Calculated properties

## InIrZr (Pnma, No. 62)
r2SCAN meta-GGA results
450 nm reflectance: 51 %
550 nm reflectance: 48 %
633 nm reflectance: 52 %
650 nm reflectance: 53 %

## Al$_2$H$_{12}$N$_3$O$_{12}$P$_3$ (C2/c, No. 15)
r2SCAN meta-GGA results
V$_{zz}$ at the Al nucleus: -0.65 ×10²¹ V/m²
Al quadrupolar asymmetry parameter η$_Q$: 0.61
absolute value of eQV_zz/h at the aluminum nucleus: 2.31 MHz
position of the highest-frequency peak in the aluminum NQR spectrum: 0.651 MHz

## CuIn$_2$LaPd$_4$ (R$\bar{3}$m, No. 166)
r2SCAN meta-GGA results
per-atom electron population of the occupied La(5d) states: 1.9
barycentre of the filled part of the La 5d band referenced to the Fermi energy: -2.10 eV
per-atom electron population of the occupied La(4f) states: 0.2
barycentre of the filled part of the La 4f band referenced to the Fermi energy: -1.86 eV
per-atom electron population of the occupied Pd(4d) states: 9.4
barycentre of the filled part of the Pd 4d band referenced to the Fermi energy: -3.12 eV

## GaGeS$_{16}$V$_8$ (P$\bar{4}$m2, No. 115)
r2SCAN meta-GGA results
bulk modulus divided by modulus of rigidity: 1.49
longitudinal wave velocity: 5.96 km/s
shear wave velocity: 3.55 km/s
Debye-averaged speed of sound: 3.93 km/s
T$_D$: 448 K
minimum lattice thermal conductivity κ$_{min}$: 1.1 W m⁻¹ K⁻¹

## La2AuAs (Cmcm)
r2SCAN+rVV10 results
bulk modulus B$_0$: 68 GPa

## PS$_2$ (C2, No. 5)
r2SCAN+rVV10 results
band gap pressure coefficient: -94.6 meV/GPa
computed V(dE_g/dV): 1.36 eV
computed direct-gap volume deformation potential a$_V$: 0.42 eV
bulk modulus −V(∂P/∂V): 14.4 GPa

## Mg4PdAg2 (R-3m)
r2SCAN meta-GGA results
ħω_p (intraband, unscreened): 6.11 eV
minimum principal-axis bare plasma energy ħω_p,min: 5.29 eV
lowest-energy plasmon: 8.92 eV
localized surface plasmon resonance quality factor −ε$_1$/ε$_2$ at 633 nm: 2.1
solar energy absorption of an opaque layer: 23 %
fraction of daylight transmitted by a 10-nm-thick film: 41 %

## AlC$_3$Ta$_4$ (P6$_3$/mmc, No. 194)
r2SCAN meta-GGA results
g(E$_F$): 0.35 per eV per atom

## Mg8CuIn2 (Immm)
r2SCAN meta-GGA results
average Bader charge of Mg: 1.34 e
average Bader charge of Cu: -4.17 e
average Bader charge of In: -3.27 e

## Cm$_3$Si$_2$S$_8$I (C2/c, No. 15)
r2SCAN meta-GGA results
E$_{hull}$: 0.0 meV per atom
cohesive energy (E$_{coh}$): 4.84 eV/atom
density ρ: 5.96 g/cc
total moment μ$_{tot}$: 7 μB per formula unit
E$_{form}$ (SOC): -1.565 eV/atom

## Li$_7$NpS$_6$ (R3, No. 146)
r2SCAN meta-GGA results
mean atomic volume: 18.5 Å³ per atom

## AlZr3N2 (P63/mmc)
r2SCAN meta-GGA results
absolute value of eQV_zz/h at the nitrogen nucleus: 0.154 MHz
position of the highest-frequency peak in the nitrogen NQR spectrum: 0.116 MHz

## LaRu$_4$Y (R3m, No. 160)
r2SCAN + spin-orbit coupling results
magnetocrystalline anisotropy energy per unit volume: 0.66 MJ/m³
magnetocrystalline anisotropy energy: 0.15 meV per magnetic atom

## B$_2$NbNi$_4$ (Cmmm, No. 65)
r2SCAN meta-GGA results
normalized volume derivative of the magnetic moment, (V/M)(dM/dV): 11.5
bulk modulus −V(∂P/∂V): 260 GPa

## InPt$_2$Te$_3$ (P$\bar{3}$m1, No. 164)
r2SCAN+rVV10 results
L*: 80
a* (CIELAB colour): -1
colour coordinate b*: 0.00
CIE 1976 a,b chroma: 1

## Ag$_3$Se$_6$SnY$_2$ (C2/m, No. 12)
r2SCAN meta-GGA results
spectral width of the indefinite-permittivity range: 0.07 eV
absorptive part ε$_2$ of the interband dielectric function averaged from 800 to 2500 nm: 4.2

## Ca2NiMnO6 (P312)
r2SCAN+U results
modulus of elasticity in shear: 58.4 GPa
E: 151 GPa
Poisson's ratio ν: 0.29
density ρ: 3.87 g/cc
bulk modulus −V(∂P/∂V): 116 GPa
universal anisotropy factor A$_U$: 0.67

## CuSn$_3$Y$_2$ (Fmmm, No. 69)
r2SCAN meta-GGA results
worst-axis resistivity scaling figure of merit ρ$_0$ × λ: 32.9 ×10⁻¹⁶ Ω m²

## Ge$_2$Pd (Fm$\bar{3}$m, No. 225)
r2SCAN meta-GGA results
bulk modulus B$_0$: 111 GPa

## Ag$_3$Ba$_4$Ga (Pmm2, No. 25)
r2SCAN meta-GGA results
V$_{zz}$ at the Ga nucleus: 3.14 ×10²¹ V/m²
Ga quadrupolar asymmetry parameter η$_Q$: 0.97
absolute value of eQV_zz/h at the gallium nucleus: 13.0 MHz
position of the highest-frequency peak in the gallium NQR spectrum: 7.44 MHz

## Cs2Zn4V4O15 (C2/c)
HSE06 hybrid DFT results
computed E$_{gap}$: 4.90 eV

## C$_5$H$_8$N$_4$O$_6$ (P$\bar{1}$, No. 2)
r2SCAN+rVV10 results
elastic stiffness constant C$_{11}$: 24.1 GPa
elastic stiffness constant C$_{12}$: 20.1 GPa
elastic stiffness constant C$_{13}$: 20.2 GPa
elastic stiffness constant C$_{22}$: 35.9 GPa
elastic stiffness constant C$_{23}$: 23.6 GPa
elastic stiffness constant C$_{33}$: 42.2 GPa

## MnSiZr (P$\bar{6}$2m, No. 189)
r2SCAN meta-GGA results
absolute value of eQV_zz/h at the manganese nucleus: 10.8 MHz
position of the highest-frequency peak in the manganese NQR spectrum: 3.23 MHz

## NpS$_8$Tl$_3$U$_3$ (R$\bar{3}$m, No. 166)
r2SCAN+rVV10 results
degree of spin polarization of the current: 100 %